DFT results

orthorhombic Ba3P2O(110) surface [Pbam], outermost layer Ba, subsurface Ba and P, from the bulk band edges | r2SCAN+rVV10 | electron affinity: 1.1 eV
orthorhombic zirconium(IV) oxide [Pca2_1], Er-for-Zr substitution | r2SCAN with HSE06 band edges | 0–0 transition energy for electron capture starting from charge state 0: 4.76 eV | reorganisation energy λ for electron capture by a centre of charge 0: 1.04 eV | average vibrational quantum for electron capture by a centre of charge 0: 53 meV | lower bound on the Huang–Rhys factor S for electron capture in charge state 0: 19.6 | classical electron capture barrier ΔEb (initial charge 0): 3.33 eV | luminescence band maximum for radiative capture of an electron by the defect with charge 0: 3.72 eV
orthorhombic Zn3AuLa(110) surface [Cmcm], outermost layer Au, subsurface La | r2SCAN | outward shift δz of outer Au atoms with respect to mid-slab: -0.55 Å
monoclinic magnesium metaphosphate [C2/c], native Mg interstitial | HSE06 (remark: further charges may be stable) | E(+2/0) - E_VBM: 4.25 eV | E_CBM - E(+2/0): 3.49 eV
beta-gallium sesquioxide, La-for-Ga substitution, most favourable growth environment for this defect, position 4i, (x, y, z) = (0.34, 0, 0.19) | r2SCAN with HSE06 band edges | ΔHf (EF = E_VBM + Eg/2): 2.46 eV
CaCu5-type Cu5La(10-11) surface, outermost layer Cu, subsurface Cu and LaCu2 and, on the other side, outermost layer Cu, subsurface LaCu2 | r2SCAN | average surface energy of the two slab faces: 1.37 J/m^2 | mean tensile surface stress τ (in-plane average): 1.4 N/m
Ti3ZnO [Cmcm], (001) surface, ending in TiZn over Ti and, on the other side, ending in Ti over O | r2SCAN | average surface energy of the two slab faces: 2.03 J/m^2 | mean tensile surface stress τ (in-plane average): 3.0 N/m
monoclinic Al2GaN3 [Cc], native Al interstitial | r2SCAN with HSE06 band edges | no. of unpaired e⁻ (charge +3): 0.00 | no. of unpaired e⁻ (charge +1): 0.00 | no. of unpaired e⁻ (charge 0): 1
monoclinic C6H12N2O6P2Zn2(001) surface [P2_1/c], outermost layer Zn, subsurface O | r2SCAN+rVV10 | ESS − EV (filled surface states): 1.58 eV | unoccupied surface-state depth (Ec − Ess): 0.91 eV | mean in-plane tensile surface stress: -0.7 N/m
baddeleyite-type hafnium(IV) oxide, Lu-for-Hf substitution next to a Sr-for-Hf substitution | PBE0 (remark: the host may rearrange around Lu_Hf–Sr_Hf(-1)) | E(-1/-3) - E_VBM: 2.06 eV
tetragonal Bi2SnLa4(110) surface [I-42d], outermost layer half a layer of La, subsurface Bi | r2SCAN+rVV10 | surface energy γ: 1.1 J/m^2
orthorhombic ordered Ta0.0625Nb0.9375 [Cmmm], neutral Nb-site vacancy, Nb-rich growth conditions, 2c site at fractional coordinates (0.5, 0, 0.5) | r2SCAN | defect formation energy: 2.7 eV
FeGa3 [P42/mnm], Al on Ga's site, site 8j at 0.34 0.34 0.26, in the growth that favours it most | r2SCAN with HSE06 band edges | ΔHf (EF = E_VBM + Eg/2): -0.01 eV
rhombohedral BiSb3Te6 [R-3m], Bi vacancy diffusion, ion charge: 3, path: the easiest | r2SCAN+rVV10 on a learned potential's paths | diffusion barrier along a path using only the mobile ion's own lattice sites: 1.80 eV
monoclinic RbMnF4·H2O(101) surface [C2/c], outermost layer H (out of FH), subsurface Rb, F (out of FH) and O, from the bulk band edges | r2SCAN+U | electron affinity: 3.3 eV
monoclinic GaScO3 [C2/c], neutral Ga-site vacancy, Ga-rich growth conditions | r2SCAN | change in total magnetization: 1 Bohr magnetons
monoclinic Nb13CuO33 [C2/m] | r2SCAN | dNN(Nb–O): 1.76 Å | dNN(Cu–O): 1.80 Å
scheelite-type lanthanum orthoarsenate, N-for-O substitution, in the growth regime where the defect forms most readily | r2SCAN with HSE06 band edges | ΔHf (EF = E_VBM + Eg/2): 3.07 eV
YOF [R-3m], Na migration by the interstitial mechanism, rhombohedral, charge +1 | r2SCAN | migration energy barrier Em parallel to the (0 0 1) plane: 3.35 eV | upper-bound migration barrier for 3D percolation: 3.49 eV
rutile GeO2 [P42/mnm], N on O's site next to N on O's site | HSE06 (remark: the host may rearrange around N_O–N_O(+4); N_O(+5) can rearrange into a lower defect; N_O(+5) may not be converged; the host may rearrange around N_O(+5)) | pair binding energy (energy cost of separating the pair) for Fermi level at the valence band maximum: 1.02 eV
tetragonal Pd2La2O5 [P4_2/m], N-for-O substitution, Wyckoff position 8k (0.2, 0.59, 0.24) | r2SCAN with HSE06 band edges | emission linewidth at 300 K for hole capture by the -1 charge state: 0.41 eV
hexagonal lanthanum sesquioxide [P-3m1], Si-for-La substitution next to a Si-for-La substitution | HSE06 | pair binding energy (energy cost of separating the pair) for Si_La⁺¹ + Si_La⁺¹ + h⁺ → (Si_La-Si_La)⁺³: 0.29 eV | pair binding energy (energy cost of separating the pair) for Si_La⁺¹ + Si_La⁺¹ → (Si_La-Si_La)⁺²: -0.10 eV | pair binding energy (energy cost of separating the pair) for Si_La⁻¹ + Si_La⁺¹ → (Si_La-Si_La)⁰: 0.67 eV
monoclinic Cu2SiSe3 [Cc], H interstitial | HSE06 | E(+1/-1) - E_VBM: 0.38 eV | E_CBM - E(+1/-1): 1.01 eV
monoclinic ordered In0.75Ga0.25N [Cm], H interstitial | HSE06 | E(+1/0) - E_VBM: 1.02 eV | donor ionization energy (+1/0): 0.00 eV